| Formula | Space group | Functional | Result |
|---|---|---|---|
| C₁₄H₁₄Cl₂Zr | C2/c | r²SCAN+rVV10 | electron density of states mass 12 m_e; effective density of conduction states at 300 K 1e+21 per cm³; distance to the next conduction band 0.00 eV; hole mass 3.0 m_e; hole density of states mass 4.9 m_e; effective density of valence states at 300 K 2.7e+20 per cm³ |
| C₁₈H₁₇BrO₂S | P1̄ | r²SCAN+rVV10 | electron density of states mass 8.3 m_e; effective density of conduction states at 300 K 6e+20 per cm³; distance to the next conduction band 0.00 eV; hole mass 16 m_e; hole density of states mass 11 m_e; effective density of valence states at 300 K 9.5e+20 per cm³ |
| C₁₂H₃₂Au₂Cl₈N₂O₆ | P1̄ | r²SCAN+rVV10 | electron density of states mass 5.9 m_e; effective density of conduction states at 300 K 3.6e+20 per cm³; distance to the next conduction band 0.03 eV; hole mass 32 m_e; hole density of states mass 14 m_e; effective density of valence states at 300 K 1.4e+21 per cm³ |
| thallium neodymium samarium sulfide Tl₂NdSmS₄ | P2/m | r²SCAN+rVV10 | electron density of states mass 1.6 m_e; effective density of conduction states at 300 K 5.2e+19 per cm³; distance to the next conduction band 0.03 eV; hole mass 0.36 m_e; hole density of states mass 0.37 m_e; effective density of valence states at 300 K 5.7e+18 per cm³ |
| KZn2(HPO4)(PO4) | P-1 | r2SCAN | electron density of states mass 0.54 m_e; effective density of conduction states at 300 K 9.8e+18 per cm³; distance to the next conduction band 1.64 eV; hole mass 8.0 m_e; hole density of states mass 11 m_e; effective density of valence states at 300 K 9e+20 per cm³ |
| sodium plutonium aluminum hydride Na₂PuAlH₈ | P2/m | r2SCAN | electron density of states mass 0.98 m_e; effective density of conduction states at 300 K 2.4e+19 per cm³; distance to the next conduction band of its spin 0.22 eV; hole mass 2.5 m_e; hole density of states mass 5.5 m_e; effective density of valence states at 300 K 3.2e+20 per cm³ |
| indium formate | P6₃ | r²SCAN+rVV10 | electron density of states mass 10 m_e; effective density of conduction states at 300 K 8.4e+20 per cm³; distance to the next conduction band 0.00 eV; hole mass 11 m_e; hole density of states mass 6.7 m_e; effective density of valence states at 300 K 4.4e+20 per cm³ |
| ordered Hg₀.₂₅Zn₀.₇₅S | P4̄3m | r2SCAN | electron density of states mass 0.17 m_e; effective density of conduction states at 300 K 1.7e+18 per cm³; distance to the next conduction band 1.58 eV; hole mass 0.89 m_e; hole density of states mass 2.7 m_e; effective density of valence states at 300 K 1.1e+20 per cm³ |
| yttrium zirconium oxide YZr₉O₂₀ | P1 | r2SCAN | electron density of states mass 8.9 m_e; effective density of conduction states at 300 K 6.6e+20 per cm³; distance to the next conduction band of its spin 3.57 eV; distance to the conduction bottom of the other spin 3.60 eV; hole mass 4.2 m_e; hole density of states mass 9.5 m_e |
| Fr2AuSbCl6 | Fm-3m | r²SCAN+rVV10 | electron density of states mass 0.70 m_e; effective density of conduction states at 300 K 1.5e+19 per cm³; distance to the next conduction band 2.73 eV; hole mass 0.32 m_e; hole density of states mass 0.95 m_e; effective density of valence states at 300 K 2.3e+19 per cm³ |
| cubic spinel cadmium chromite | - | r²SCAN+U | electron density of states mass 0.62 m_e; effective density of conduction states at 300 K 1.2e+19 per cm³; distance to the next conduction band of its spin 0.00 eV; distance to the conduction bottom of the other spin 0.01 eV; hole mass 5.6 m_e; hole density of states mass 12 m_e |
| C8H10ClN3O2 | P-1 | r²SCAN+rVV10 | electron density of states mass 6.6 m_e; effective density of conduction states at 300 K 4.2e+20 per cm³; distance to the next conduction band 0.13 eV; hole mass 30 m_e; hole density of states mass 17 m_e; effective density of valence states at 300 K 1.8e+21 per cm³ |
| strontium aluminum phosphide Sr₃Al₂P₄ | Pnnm | r²SCAN+rVV10 | electron density of states mass 0.62 m_e; effective density of conduction states at 300 K 1.2e+19 per cm³; distance to the next conduction band 0.08 eV; hole mass 0.58 m_e; hole density of states mass 1.6 m_e; effective density of valence states at 300 K 4.9e+19 per cm³ |
| rubidium cobalt platinum selenide Rb₂CoPt₂Se₄ | C2/m | r²SCAN+rVV10 | electron density of states mass 3.2 m_e; effective density of conduction states at 300 K 1.4e+20 per cm³; distance to the next conduction band of its spin 0.17 eV; hole mass 12 m_e; hole density of states mass 10 m_e; effective density of valence states at 300 K 8.4e+20 per cm³ |
| SrZnF5 | C2/c | r2SCAN | electron density of states mass 16 m_e; effective density of conduction states at 300 K 1.7e+21 per cm³; distance to the next conduction band of its spin 0.00 eV; hole mass 4.7 m_e; hole density of states mass 11 m_e; effective density of valence states at 300 K 8.5e+20 per cm³ |
| KYMgS3 | P21/m | r²SCAN+rVV10 | electron density of states mass 0.98 m_e; effective density of conduction states at 300 K 2.5e+19 per cm³; distance to the next conduction band 0.54 eV; hole mass 2.2 m_e; hole density of states mass 3.4 m_e; effective density of valence states at 300 K 1.6e+20 per cm³ |
| sodium copper zirconium sulfide Na₂Cu₂Zr₃S₈ | C2/m | r2SCAN | electron density of states mass 2.8 m_e; effective density of conduction states at 300 K 1.2e+20 per cm³; distance to the next conduction band 0.01 eV; hole mass 0.71 m_e; hole density of states mass 1.7 m_e; effective density of valence states at 300 K 5.6e+19 per cm³ |
| NiGa₂GeO₆ | C2/c | r²SCAN+U | electron density of states mass 0.29 m_e; effective density of conduction states at 300 K 4e+18 per cm³; distance to the next conduction band of its spin 1.79 eV; hole mass 6.7 m_e; hole density of states mass 8.8 m_e; effective density of valence states at 300 K 6.5e+20 per cm³ |
| Mg₂SiTe₄ | I4̄2m | r²SCAN+rVV10 | electron density of states mass 0.65 m_e; effective density of conduction states at 300 K 1.3e+19 per cm³; distance to the next conduction band 1.13 eV; hole mass 1.2 m_e; hole density of states mass 3.5 m_e; effective density of valence states at 300 K 1.7e+20 per cm³ |
| K3Co2H9 | P63/mmc | r2SCAN | electron density of states mass 3.7 m_e; effective density of conduction states at 300 K 1.8e+20 per cm³; distance to the next conduction band 0.18 eV; hole density of states mass 50 m_e; effective density of valence states at 300 K 8.8e+21 per cm³; distance to the next valence band 0.00 eV |
| barium metasilicate | P2₁/c | r2SCAN | electron density of states mass 0.44 m_e; effective density of conduction states at 300 K 7.3e+18 per cm³; distance to the next conduction band 0.28 eV; hole mass 14 m_e; hole density of states mass 11 m_e; effective density of valence states at 300 K 9.8e+20 per cm³ |
| potassium thallium aluminum fluoride K₂TlAl₃F₁₂ | R3̄m | r2SCAN | electron density of states mass 2.2 m_e; effective density of conduction states at 300 K 8.3e+19 per cm³; distance to the next conduction band 0.59 eV; hole mass 7.2 m_e; hole density of states mass 16 m_e; effective density of valence states at 300 K 1.7e+21 per cm³ |
| ZnTiSb2O6 | P1 | r2SCAN | electron density of states mass 3.8 m_e; effective density of conduction states at 300 K 1.9e+20 per cm³; distance to the next conduction band 0.17 eV; hole mass 2.2 m_e; hole density of states mass 5.6 m_e; effective density of valence states at 300 K 3.3e+20 per cm³ |
| C5H9Br4FeN2 | P21 | r²SCAN+rVV10 | electron density of states mass 13 m_e; effective density of conduction states at 300 K 1.1e+21 per cm³; distance to the next conduction band of its spin 0.02 eV; hole mass 6.1 m_e; hole density of states mass 8.6 m_e; effective density of valence states at 300 K 6.3e+20 per cm³ |
| K3TlLa2O6 | C2/m | r2SCAN | electron density of states mass 0.69 m_e; effective density of conduction states at 300 K 1.4e+19 per cm³; distance to the next conduction band 2.86 eV; hole mass 6.1 m_e; hole density of states mass 11 m_e; effective density of valence states at 300 K 9.7e+20 per cm³ |
| ordered Rb₂AuSb₀.₅P₀.₅ | Amm2 | r²SCAN+rVV10 | electron density of states mass 0.44 m_e; effective density of conduction states at 300 K 7.4e+18 per cm³; distance to the next conduction band 0.45 eV; hole mass 1.9 m_e; hole density of states mass 1.8 m_e; effective density of valence states at 300 K 5.8e+19 per cm³ |
| Gd₂H₂Br₃Cl | P3m1 | r²SCAN+rVV10 | electron density of states mass 21 m_e; effective density of conduction states at 300 K 2.4e+21 per cm³; distance to the next conduction band of its spin 0.00 eV; hole mass 2.0 m_e; hole density of states mass 2.4 m_e; effective density of valence states at 300 K 9.6e+19 per cm³ |
| zinc iron selenide Zn₄FeSe₅ | Cm | r2SCAN | electron density of states mass 8.8 m_e; effective density of conduction states at 300 K 6.6e+20 per cm³; distance to the next conduction band of its spin 0.23 eV; hole mass 12 m_e; hole density of states mass 7.8 m_e; effective density of valence states at 300 K 5.5e+20 per cm³ |
| sodium lead vanadium chloride Na₂PbVCl₈ | P2/m | r²SCAN+U+rVV10 | electron density of states mass 1.6 m_e; effective density of conduction states at 300 K 5.2e+19 per cm³; distance to the next conduction band of its spin 0.97 eV; hole mass 0.83 m_e; hole density of states mass 1.9 m_e; effective density of valence states at 300 K 6.5e+19 per cm³ |
| BaGd2PtO5 | P4/mbm | r2SCAN | electron density of states mass 1.3 m_e; effective density of conduction states at 300 K 3.6e+19 per cm³; distance to the next conduction band of its spin 0.09 eV; hole mass 2.3 m_e; hole density of states mass 3.6 m_e; effective density of valence states at 300 K 1.7e+20 per cm³ |
| RuO(SO₄) | C2/c | r2SCAN | electron density of states mass 5.4 m_e; effective density of conduction states at 300 K 3.1e+20 per cm³; distance to the next conduction band of its spin 0.00 eV; hole mass 0.64 m_e; hole density of states mass 5.4 m_e; effective density of valence states at 300 K 3.2e+20 per cm³ |
| mercuric sulfide | Fddd | r²SCAN+rVV10 | electron density of states mass 0.17 m_e; effective density of conduction states at 300 K 1.8e+18 per cm³; distance to the next conduction band 1.86 eV; hole mass 0.45 m_e; hole density of states mass 0.95 m_e; effective density of valence states at 300 K 2.3e+19 per cm³ |